Calculated properties

When Ru(EtCp)2 adsorbed on Ru(10-11) is calculated with rev-vdW-DF2, the closest C(ads)–Ru(surf) contact is 2.29 angstrom, the largest C-C bond length inside the adsorbate is 1.53 angstrom and the d_max(Ru-C) within the adsorbate is 2.24 angstrom.